DFT results

* Sr2PtZn (space group Amm2), (010) surface plane, 4.4 Å film: DFT (r2SCAN) work function Φ 2.5 eV
* ordered Hf0.25Zr0.25Ti0.5FeIrGa (space group I-42m): DFT-PBEsol DOS within ~0.4 eV of E_F 0.351 states/eV per atom, mixing energy relative to HfTiFe2Ir2Ga2 and ZrTiFe2Ir2Ga2 in the P-4m2 structure -0.008 meV/atom